Simulation summary

Q: What does DFT-PBEsol give for Nb3Co8Al [No. 47] (remark: doubtful: the average over energy may be far from the value at the Fermi level itself, and can even change the other way)?
A: The average DOS within approximately ±0.4 eV of the Fermi level is 0.790 states/eV per atom.

Task: estimate the DFT-r2SCAN result for the (1 1 0) Fe5Co4Ni surface [No. 83] (t_film = 8.8 Å).
Answer: total magnetic moment per atom 2.3 Bohr magnetons per atom

Q: What does DFT-r2SCAN give for the (110) surface of MoCo3Al2 [P4/mmm] (3.9 Å film) (remark: doubtful)?
A: The total magnetic moment per atom is 0.7 Bohr magnetons per atom.

Task: estimate the WC result for a neutral C interstitial in Zr3Ta2WC6 [P1] (36-atom cell).
Answer: average DOS within approximately ±0.4 eV of the Fermi level 0.287 states/eV per atom

Task: estimate the r2SCAN+D3(BJ) result for a nanosheet of ZrSnS3Se [No. 8] (2 ML).
Answer: cleaving energy 0.3 J m-2

Task: estimate the DFT-r2SCAN result for Pd_{Ag} (site 2 of 4) in Ag9Ga2Sn [No. 123] (substituted fraction x = 1/18) (remark: doubtful).
Answer: energy of substitution -0.8 eV

Q: What does DFT-HSE06 give for Rb2HOCl [No. 11]?
A: The cell length a is 6.759 Å, the length of lattice vector b is 4.459 Å, the length of lattice vector c is 8.677 Å, the density is 2.972 g/cm³, the mean nearest-neighbour (NN) spacing is 2.132 Å and the cell angle beta (conventional cell) is 107.4 degrees.

Q: What does DFT-r2SCAN give for C_{N} (6-fold site) in Mg3MnN3 [No. 63] (substituted fraction x = 1/12)?
A: The energy of substitution is 2.8 eV.

Q: What does MS-B86bl give for Si substituting for Bi in BiRhF6 [R-3] (1 in 4) (remark: doubtful: it includes the strain energy of another functional's geometry)?
A: The energy of substitution is -1.1 eV.

Task: estimate the MACE-MPA-0 (machine-learned potential) result for the (1 0 0) Ta2Co surface [No. 140] (t_film = 6.1 Å).
Answer: surface energy 2.8 J m-2

Task: estimate the DFT-HSE06 result for neutral Va_{F} in matlockite-type CaFCl (48 atoms/cell).
Answer: mean outward displacement of first-shell atoms from the defect site 0.022 Å and largest atomic shift in the host crystal 0.032 Å

Q: What does MACE-MPA-0 (machine-learned potential) give for PdNi2Sn4 [R-3m]?
A: The atomic volume is 20 Å³ per atom.

Task: estimate the DFT-PBEsol result for the (010) surface of Nb5Mo [Cmmm] (20.5 Å film).
Answer: mean nearest-neighbour (NN) spacing 2.740 Å, geometric slab thickness excluding atomic radii 18.10 Å and minimum interatomic distance 2.673 Å

Q: What does DFT-HSE06 give for CsKLiAlH6 [No. 216]?
A: The m_h* (harmonic average over directions) is 0.687 mₑ, the G_VRH is 13.86 GPa, the Hill Young's modulus E_H is 35.72 GPa, the highest Γ-point phonon frequency of the simulation cell is 1422 cm⁻¹, the polycrystalline Poisson's ratio ν (Hill average) is 0.288 and the longitudinal wave speed c_L in a polycrystal is 4.235 km s⁻¹.

Q: What does DFT-PBEsol give for O substituting for N (site 2 of 3) in Cr3N2 [C2/m] (1 in 18)?
A: The average DOS within approximately ±0.4 eV of the Fermi level is 0.836 states/eV per atom.

Task: estimate the DFT-PBEsol result for a neutral Ni vacancy in ScNiAlO4 [Imma] (28-atom cell) (remark: not the ground state).
Answer: M_tot per cell 4 μ_B and largest local spin magnetic moment μ_spin 1.471 μ_B

Task: estimate the DFT-PBEsol result for neutral Va_{O} (next to 2 Nb) in Ca2Nb3O8 [No. 12] (vs. pure elements, 26 atoms/cell) (remark: doubtful: a missing or small moment may come from starting with too little spin, or none).
Answer: energy of formation 5.9 eV

Task: estimate the DFT (LDA) result for MgCu2GeO4 [No. 82].
Answer: formation energy -1.6 eV/atom

Q: What does optB88-vdW give for Au_{Mg} in Mg2Sn2P3As [No. 5] (substituted fraction x = 1/12) (remark: doubtful: it includes the strain energy of another functional's geometry)?
A: The energy of substitution is 2.1 eV.

Task: estimate the DFT-PBEsol result for neutral Va_{O} (next to 1 Ge, 1 Hf and 1 Sn) in HfSn2GeO8 [No. 71] (24 atoms/cell).
Answer: calculated maximum gap around the Fermi energy 1.654 eV and calculated E_LUMO − E_HOMO 1.654 eV

Q: What does DFT-r2SCAN give for the (11-20) B2PSb surface [No. 160] (t_film = 8.6 Å)?
A: The surface energy is 1.1 J m-2.

Q: What does DFT-r2SCAN give for a neutral Ga vacancy in TiIr4Zn2Ga [P4/mmm] (32-atom cell, from the pure elements)?
A: The energy of formation is 3.6 eV.

Q: What does DFT-HSE06 give for the (10-10) YCu3Ga2 surface [No. 194] (t_film = 3.5 Å)?
A: The calculated energy gap is 0.0 eV.

Q: What does DFT-HSE06 give for the (11-20) Ba2CdZnO2S2 surface [No. 156] (t_film = 6.1 Å)?
A: The ionization potential is 5.2 eV.